| Formula | Space group | Case | Method | Calculated band gap [eV] |
|---|---|---|---|---|
| Ge1 Hf2 Pt1 S8 | C2/m | - | GLLB-SC | 1.12 |
| Sb1 Te5 | P2/m | +3% biaxial strain in the (001) plane, other dimensions held | HSE06 hybrid DFT | 0.00 |
| Ga3 S1 Se5 Tl3 | Cm | - | HISS | 0.99 |
| N4 Nb2 Ru1 Ti1 | Pmm2 | - | r2SCAN+SOC | 0.00 |